DFT results

When the etch step (*O)SiF3 + ClF3(g) → *OClF2 + SiF4(g) (ClF3 breaking the last Si-O back bond; once the site has reacted with 1 HF) on a-SiO2 (4.1 F/nm²) (initial d(Si-F) = 1.56, 1.57, 1.57 Å and d(Si-O) = 1.61 Å at the reacting Si, 1.61 Å bond broken, cell area 1.45 nm²) is calculated with rev-vdW-DF2//r2SCAN+rVV10 (remark: r2SCAN+rVV10 missed its lab check on barriers; a lower path may exist; one patch of a glass that a learned potential made; one site of one small amorphous model; the surface is metastable, as it has a lower form), the activation barrier relative to the adsorbed reactants is 0.40 eV, the TS energy relative to isolated reactants is 0.22 eV and the overall reaction barrier, taken as the greatest climb from any state to a later one on the energy profile including desorption is 0.40 eV. When the etch step (*Si)SiHF2 + HCl(g) → *SiH + SiHClF2(g) (HCl breaking the last Si-Si back bond) on Si(111) with a monolayer of H (one on each outermost Si atom) (1.15 nm² supercell) is calculated with RPBE//r2SCAN+rVV10 (remark: r2SCAN+rVV10 missed its lab check on barriers), the activation barrier relative to the adsorbed reactants is 1.65 eV, the TS energy relative to isolated reactants is 1.67 eV and the activation energy of the reverse reaction starting from the adsorbed products is 2.53 eV.